First-principles data

Q: What does rSCAN give for tetragonal LaScTaNbO8 (space group I-4)?
A: The formation energy from the elements is -3.4 eV/atom.